Formula	Case	Functional	Remark	N_p↑ − N_p↓ in the atom's PAW sphere [electrons]
monoclinic hafnium oxide	pair made of substitutional Sc on the Hf site and substitutional Lu on the Hf site, charge -1, spin 1/2, about C1 symmetry, nucleus: O with 2 Hf at 2.00 to 2.09 Å and 1 Lu at 2.14 Å, 2.88 Å from the atom with the most spin	HSE06	this charge is never the stable one	0.018